Within vdW-DF-cx, Al$_{2}$Te$_{2}$S (space group P1) (remark: doubtful: it includes the strain energy of another functional's geometry) is found to have a formation energy of -0.61 eV per atom. Ti$_{2}$MoGeSi$_{5}$ (space group C2) was studied in DFT (PBEsol), where its formation energy equals -0.61 eV per atom.